{"formula": "TaMnRh6", "sg": "P4/mmm", "xc": "DFT (r2SCAN)", "net magnetization [Bohr magnetons per atom]": 0.46}
{"formula": "spinel magnesium cobaltite", "xc": "DFT-PBEsol", "cell volume per atom [Å^3/atom]": 9.4}
{"formula": "Hf5Ni4Ge", "sg": "P4/mmm", "xc": "DFT (r2SCAN)", "average DOS within approximately ±0.2 eV of the Fermi level [states/eV per atom]": 0.757}
{"formula": "In8N2AsP3Sb2", "sg": "C2", "xc": "DFT (r2SCAN)", "average distance from the In site to its first coordination shell [Å]": 2.206}
{"formula": "Y4Zn4AlPb", "sg": "P4/m", "case": "-2.4% biaxial strain in the (100) plane, other dimensions held", "xc": "DFT-PBEsol", "calculated bandgap [eV]": 0.00}
{"formula": "CdHgZnTe3", "sg": "P3m1", "xc": "Stillinger-Weber (force field)", "single-crystal elastic constant C44 [GPa]": 15.19, "Poisson's ratio (Voigt–Reuss–Hill average)": 0.327, "polycrystalline longitudinal elastic wave velocity vl [km/s]": 3.274, "aggregate shear-wave velocity VS [km/s]": 1.659, "Debye temperature (elastic) [K]": 174.7}
{"formula": "Sc2C", "sg": "P-3m1", "case": "-1.5% biaxial strain in the (0001) plane", "xc": "DFT (LDA)", "average DOS within approximately ±0.2 eV of the Fermi level [states/eV per atom]": 0.874, "average band velocity magnitude at EF [10⁵ m/s]": 2.174, "avg. in-plane stress (+ = tension) [GPa]": -4.102}
{"formula": "PtC", "sg": "R-3m", "xc": "r2SCAN+rVV10", "cell volume per atom [Å^3/atom]": 12.0}
{"formula": "KLiZnTe2", "sg": "I-4m2", "xc": "DFT-PBEsol", "me* [m_e]": 0.16}
{"formula": "SrCaIrPtSn4", "sg": "Amm2", "case": "+0.5% (001) biaxial strain", "xc": "HISS", "average DOS within approximately ±0.2 eV of the Fermi level [states/eV per atom]": 0.288, "elastic strain energy [meV atom⁻¹]": 0.786, "avg. in-plane stress (+ = tension) [GPa]": 1.009}
{"formula": "In3AlP4", "sg": "R-3m", "case": "+3% uniaxial strain along [0001], other dimensions held", "xc": "hybrid DFT (HSE06)", "remark": "doubtful", "average DOS within approximately ±0.2 eV of the Fermi level [states/eV per atom]": 0.332}
{"formula": "C6H14AuN4O12", "sg": "P-1", "xc": "MACE-MPA-0 (machine-learned potential)", "remark": "doubtful: it includes the strain energy of another functional's geometry", "formation energy [eV per atom]": -0.91}
{"formula": "NbCo4Pt", "sg": "F-43m", "xc": "DFT-PBEsol", "polycrystalline longitudinal elastic wave velocity vl [km/s]": 5.521, "aggregate shear-wave velocity VS [km/s]": 2.925, "Debye temperature (elastic) [K]": 425.2}
{"formula": "AlPTe2Se2", "sg": "P1", "xc": "AM05", "calculated lowest direct bandgap [eV]": 1.117}
{"formula": "LaYAl2O6", "sg": "Imm2", "case": "under an applied pressure of 3 GPa", "xc": "DFT (r2SCAN)", "remark": "doubtful", "hole effective mass mh* harmonically averaged over directions [m_e]": 1.061}
{"formula": "Ni2Ag2Sn3", "sg": "Amm2", "xc": "DFT (r2SCAN)", "average DOS within approximately ±0.2 eV of the Fermi level [states/eV per atom]": 0.501, "modulus of rigidity (Hill average) [GPa]": 20.06, "isotropic Young's modulus in the Voigt–Reuss–Hill (VRH) scheme [GPa]": 55.54, "Poisson's ratio (Voigt–Reuss–Hill average)": 0.384, "polycrystalline longitudinal elastic wave velocity vl [km/s]": 3.525, "aggregate shear-wave velocity VS [km/s]": 1.529}